Calculated properties

GGA-PBEsol predicts that tetragonal AgBa4Zn [P4/mmm, tetragonal] has an average volume per atom of 40.3 Å3/atom.